Formula & Symmetry & System & Method & Remark & Result \\
\hline
Ag8SnSe6 & Pmn21 & +3% biaxial strain in the (001) plane & DFT (PBE) & - & ΔE vs. the undeformed cell 5.165 meV per atom; mean in-plane stress σ∥ (positive = tensile) 1.170 GPa \\
Mg2SnGeO6 & No. 146 & sheared by +1.5% between the [0001] and [11-20] axes & RPBE & doubtful: it includes the strain energy of another functional's geometry & ΔE vs. the undeformed cell 0.616 meV per atom \\
ordered AlSe0.5S0.5 & No. 156 & ε_biax = +0.8% in the (0001) plane & PBE+D3(BJ) & - & ΔE vs. the undeformed cell 1.066 meV per atom; mean in-plane stress σ∥ (positive = tensile) 0.964 GPa \\
Zn2Hg2Se3Te & No. 6 & ε_[100] = -1.2%, uniaxial & Stillinger-Weber (force field) & - & ΔE vs. the undeformed cell 0.845 meV per atom; uniaxial stress (+ tensile, − compressive) -0.846 GPa \\
MoV3O8 & No. 12 & ε_biax = +1.5% in the (001) plane & SevenNet-l3i5 (machine-learned potential) & - & ΔE vs. the undeformed cell 3.082 meV per atom; mean in-plane stress σ∥ (positive = tensile) 3.043 GPa \\
AgCu5Sn2 & No. 25 & ε_biax = +0.8% in the (001) plane & r2SCAN meta-GGA & doubtful: the k-mesh, or the interpolation on it, may be too coarse & ΔE vs. the undeformed cell 0.979 meV per atom \\
BO2N & - & 2D form, +0.5% in-plane uniaxial strain perpendicular to the shortest lattice vector & DFT (PBEsol) & - & ΔE vs. the undeformed cell 0.057 meV per atom; σ2D (uniaxial, tensile positive) 0.677 N/m \\
PtCu3Al4 & No. 123 & ε_biax = +1.5% in the (001) plane & DFT (PBEsol) & doubtful & ΔE vs. the undeformed cell 2.175 meV per atom \\
AlInGa6P2As6 & Cm & +1.5% shear strain between [100] and [010] & SevenNet-l3i5+D3(BJ) (machine-learned potential) & - & ΔE vs. the undeformed cell 0.521 meV per atom; shear stress τ 0.492 GPa \\
Mn3Cd3O8 & No. 12 & ε_[010] = +1.5%, uniaxial & MACE-MPA-0 (machine-learned potential) & - & ΔE vs. the undeformed cell 0.944 meV per atom; uniaxial stress (+ tensile, − compressive) 1.578 GPa \\
CdSnS2 & R3m & -0.75% uniaxial strain along [1-100] & PET-OMAD-S+D3(BJ) (machine-learned potential) & - & ΔE vs. the undeformed cell 0.177 meV per atom; uniaxial stress (+ tensile, − compressive) -0.254 GPa \\
MgZn2O3 & No. 156 & ε_biax = -1.5% in the (0001) plane & rigid-ion Morse (force field) & - & ΔE vs. the undeformed cell 2.981 meV per atom; mean in-plane stress σ∥ (positive = tensile) -2.775 GPa \\